First-principles data

At the r2SCANh level, Pt2RbSe2S (C2/m, monoclinic) (remark: doubtful: it includes the strain energy of another functional's geometry) shows a RbPt2Se3–RbPt2S3 mixing energy (R-3m endmembers as reference) of 2.044 meV per atom.